crystal; space group; case; theory; remark; result
4H-carborundum; -; phosphorus-vacancy pair (P_{Si}–v_{C}), on the hexagonal site of Si and the quasi-cubic site of C, magnetic moment 0 μB at charge +3 and 1 μB at charge +2, metastable configuration at charge +2; DD-r2SCAN; "the pair isn't bound at some charges; such values missed their lab check"; "Franck–Condon relaxation energy in charge state +3 after a vertical transition from charge state +2 0.50 eV; S (q = +3, from the q = +2 geometry) 13; effective vibrational quantum ħΩ at charge +3 along the generalized coordinate Q between charge states +3 and +2 33 meV; Franck–Condon relaxation energy in charge state +2 after a vertical transition from charge state +3 0.54 eV; S (q = +2, from the q = +3 geometry) 14; effective vibrational quantum ħΩ at charge +2 along the generalized coordinate Q between charge states +3 and +2 35 meV"
B1 magnesium monoxide; -; missing magnesium atom (v_{Mg}), net magnetization 2 μB (q = 0), 1 μB (q = -1); r²SCAN; "less sure for a partly filled level; from an extrapolated curve; such values missed their lab check"; "Franck–Condon relaxation energy in charge state 0 after a vertical transition from charge state -1 0.49 eV; S (q = 0, from the q = -1 geometry) 6.0"
zinc-blende gallium monophosphide; -; rhodium at the gallium position (Rh_{Ga}), M_tot = 2 μ_B at q = 0, M_tot = 3 μ_B at q = -1, metastable state at q = 0; r²SCAN; such values missed their lab check; "Franck–Condon relaxation energy in charge state 0 after a vertical transition from charge state -1 0.14 eV; S (q = 0, from the q = -1 geometry) 7.0; effective vibrational quantum ħΩ at charge 0 along the generalized coordinate Q between charge states 0 and -1 18 meV; Franck–Condon relaxation energy in charge state -1 after a vertical transition from charge state 0 0.15 eV; S (q = -1, from the q = 0 geometry) 7.2; effective vibrational quantum ħΩ at charge -1 along the generalized coordinate Q between charge states 0 and -1 19 meV"
monoclinic hafnium(IV) oxide; -; tin-tantalum pair (Sn_{Hf}–Ta_{Hf}), net magnetization 1 μB (q = -2), 2 μB (q = -3); r²SCAN; "the pair isn't bound at some charges; one charge would lose its carrier to a band; from an extrapolated curve; such values missed their lab check"; "Franck–Condon relaxation energy in charge state -3 after a vertical transition from charge state -2 0.64 eV; S (q = -3, from the q = -2 geometry) 14"
hafnon (hafnium(IV) silicate); -; manganese at the hafnium position (Mn_{Hf}), net magnetization 3 μB (q = 0), 4 μB (q = -1); DD-r2SCAN; such values missed their lab check; "Franck–Condon relaxation energy in charge state 0 after a vertical transition from charge state -1 1.19 eV; S (q = 0, from the q = -1 geometry) 24; effective vibrational quantum ħΩ at charge 0 along the generalized coordinate Q between charge states 0 and -1 42 meV; Franck–Condon relaxation energy in charge state -1 after a vertical transition from charge state 0 1.45 eV; S (q = -1, from the q = 0 geometry) 39; effective vibrational quantum ħΩ at charge -1 along the generalized coordinate Q between charge states 0 and -1 32 meV"
beta-gallium sesquioxide; No. 12; fluorine-vacancy pair (F_{O}–v_{Ga}), CN(Ga site) = 4 O at 1.84 Å on average, CN(O site) = 3 Ga at 1.91 Å on average, total moment 2 μ_B in the 0 charge state and 1 μ_B in the -1 charge state; HSE06; such values missed their lab check; "Franck–Condon relaxation energy in charge state 0 after a vertical transition from charge state -1 1.02 eV; S (q = 0, from the q = -1 geometry) 24; effective vibrational quantum ħΩ at charge 0 along the generalized coordinate Q between charge states 0 and -1 35 meV; Franck–Condon relaxation energy in charge state -1 after a vertical transition from charge state 0 1.51 eV; S (q = -1, from the q = 0 geometry) 36; effective vibrational quantum ħΩ at charge -1 along the generalized coordinate Q between charge states 0 and -1 38 meV"
β-trisilicon tetranitride; No. 176; vacancy-hydrogen pair (v_{N}–H_{i}), N site type: 3 × Si at mean 1.73 Å, spin polarization 1 μB at q = +1 and 0 μB at q = 0, metastable minimum used for q = 0; r²SCAN; "one charge is never the lowest (negative U); a lower electronic state was found; such values missed their lab check"; "Franck–Condon relaxation energy in charge state +1 after a vertical transition from charge state 0 1.27 eV; S (q = +1, from the q = 0 geometry) 32; effective vibrational quantum ħΩ at charge +1 along the generalized coordinate Q between charge states +1 and 0 35 meV; Franck–Condon relaxation energy in charge state 0 after a vertical transition from charge state +1 1.49 eV; S (q = 0, from the q = +1 geometry) 29; effective vibrational quantum ħΩ at charge 0 along the generalized coordinate Q between charge states +1 and 0 47 meV"
α-gallium mononitride; -; sulfur-vacancy pair (S_{N}–v_{N}), net magnetization 1 μB (q = +1), 0 μB (q = 0); HSE06; such values missed their lab check; "Franck–Condon relaxation energy in charge state +1 after a vertical transition from charge state 0 0.70 eV; S (q = +1, from the q = 0 geometry) 24; effective vibrational quantum ħΩ at charge +1 along the generalized coordinate Q between charge states +1 and 0 25 meV; Franck–Condon relaxation energy in charge state 0 after a vertical transition from charge state +1 0.70 eV; S (q = 0, from the q = +1 geometry) 21; effective vibrational quantum ħΩ at charge 0 along the generalized coordinate Q between charge states +1 and 0 28 meV"
wurtzite aluminium nitride; -; zinc-vacancy pair (Zn_{Al}–v_{Al}), net magnetization 3 μB (q = +1), 2 μB (q = 0); HSE06; "the same atoms are lower as another defect; the spin is unsure; may be a broken-symmetry spin state; such values missed their lab check"; "Franck–Condon relaxation energy in charge state +1 after a vertical transition from charge state 0 0.59 eV; S (q = +1, from the q = 0 geometry) 14; effective vibrational quantum ħΩ at charge +1 along the generalized coordinate Q between charge states +1 and 0 34 meV; Franck–Condon relaxation energy in charge state 0 after a vertical transition from charge state +1 0.74 eV; S (q = 0, from the q = +1 geometry) 14; effective vibrational quantum ħΩ at charge 0 along the generalized coordinate Q between charge states +1 and 0 43 meV"
cubic Y2O3; Ia-3; Zn on Y's site, on the Y site with 6 O neighbours at a mean 2.28 Å, net spin 0 μB at charge -1 and 1 μB at charge -2; r²SCAN; "it has rearranged away from the named sites; one charge is never the lowest (negative U); one charge would lose its carrier to a band; from an extrapolated curve; such values missed their lab check"; Franck–Condon relaxation energy in charge state -2 after a vertical transition from charge state -1 1.80 eV
wurtzite zinc monoxide; No. 186; magnesium-vacancy pair (Mg_{Zn}–v_{O}), net magnetization 0 μB (q = +2), 1 μB (q = +1); HISS; "one charge is never the lowest (negative U); the pair isn't bound at some charges; from an extrapolated curve; such values missed their lab check"; "Franck–Condon relaxation energy in charge state +1 after a vertical transition from charge state +2 1.17 eV; S (q = +1, from the q = +2 geometry) 58"
c-elemental silicon; -; tin-tellurium pair (Sn_{Si}–Te_{Si}), net magnetization 0 μB (q = +2), 1 μB (q = +1); HISS; such values missed their lab check; "Franck–Condon relaxation energy in charge state +2 after a vertical transition from charge state +1 0.04 eV; S (q = +2, from the q = +1 geometry) 1.6; effective vibrational quantum ħΩ at charge +2 along the generalized coordinate Q between charge states +2 and +1 23 meV; Franck–Condon relaxation energy in charge state +1 after a vertical transition from charge state +2 0.03 eV; S (q = +1, from the q = +2 geometry) 1.5; effective vibrational quantum ħΩ at charge +1 along the generalized coordinate Q between charge states +2 and +1 20 meV"
hexagonal boron nitride; -; nitrogen on the boron site (N_{B}), net magnetization 1 μB (q = +1), 0 μB (q = 0); r²SCAN; such values missed their lab check; "Franck–Condon relaxation energy in charge state +1 after a vertical transition from charge state 0 0.96 eV; S (q = +1, from the q = 0 geometry) 33; effective vibrational quantum ħΩ at charge +1 along the generalized coordinate Q between charge states +1 and 0 26 meV; Franck–Condon relaxation energy in charge state 0 after a vertical transition from charge state +1 0.94 eV; S (q = 0, from the q = +1 geometry) 13; effective vibrational quantum ħΩ at charge 0 along the generalized coordinate Q between charge states +1 and 0 68 meV"
HfZrO4; Pc; vacancy of Hf, net spin 1 μB at charge -3 and 0 μB at charge -4; HSE06; "one charge is never the lowest (negative U); such values missed their lab check"; "Franck–Condon relaxation energy in charge state -3 after a vertical transition from charge state -4 1.34 eV; S (q = -3, from the q = -4 geometry) 37; effective vibrational quantum ħΩ at charge -3 along the generalized coordinate Q between charge states -3 and -4 31 meV; Franck–Condon relaxation energy in charge state -4 after a vertical transition from charge state -3 1.73 eV; S (q = -4, from the q = -3 geometry) 48; effective vibrational quantum ħΩ at charge -4 along the generalized coordinate Q between charge states -3 and -4 33 meV"
quartz (silicon(IV) oxide); No. 154; carbon-lithium pair (C_{O}–Li_{i}), net magnetization 0 μB (q = +3), 1 μB (q = +2); HISS; "the same atoms are lower as another defect; one charge is never the lowest (negative U); the pair isn't bound at some charges; an unsure charge correction; such values missed their lab check"; "Franck–Condon relaxation energy in charge state +3 after a vertical transition from charge state +2 1.54 eV; S (q = +3, from the q = +2 geometry) 22; effective vibrational quantum ħΩ at charge +3 along the generalized coordinate Q between charge states +3 and +2 62 meV; Franck–Condon relaxation energy in charge state +2 after a vertical transition from charge state +3 1.58 eV; S (q = +2, from the q = +3 geometry) 22; effective vibrational quantum ħΩ at charge +2 along the generalized coordinate Q between charge states +3 and +2 66 meV"
diamond (carbon); -; substitutional silver dopant (Ag_{C}), net magnetization 2 μB (q = +1), 3 μB (q = 0); DD-r2SCAN; "the spin is unsure; such values missed their lab check"; "Franck–Condon relaxation energy in charge state +1 after a vertical transition from charge state 0 0.16 eV; S (q = +1, from the q = 0 geometry) 4.5; effective vibrational quantum ħΩ at charge +1 along the generalized coordinate Q between charge states +1 and 0 37 meV; Franck–Condon relaxation energy in charge state 0 after a vertical transition from charge state +1 0.15 eV; S (q = 0, from the q = +1 geometry) 4.4; effective vibrational quantum ħΩ at charge 0 along the generalized coordinate Q between charge states +1 and 0 34 meV"